DFT results

r²SCAN run on orthorhombic La5Si3N9 (space group #64), point defect Vac_N[0] finished: vacancy-induced change in total magnetic moment = 0.00 μ_B